Computed values

Q: What does r2SCAN give for the (11-28) surface of LuNiP [P63/mmc, no. 194] (no spin)?
A: The surface energy is 1.66 J/m2.